Tl2SrO2 in R-3m by r2SCAN+rVV10 -> atomic volume 20.5 Å³ per atom
sphalerite (ZnS), H_{i}-v_{S} associate by HSE06 hybrid DFT (remark: shallow levels aren't counted) -> highest stable charge state 3 e, lowest stable net charge -1 e
Sr2SnO8H8 in P21/c, (100) slab, terminated by H (out of OH), with O, H, O (out of OH) and Sr beneath, from the bulk band edges by r2SCAN meta-GGA -> CBM depth below vacuum 1.80 eV
orthorhombic As2O5, point defect Si_{As}, 4a position with (x, y, z) = (0.12, 0.03, 0.28) by r2SCAN with HSE06 band edges (remark: further charges may be stable) -> emission FWHM at 300 K for electron capture in charge state 0 0.75 eV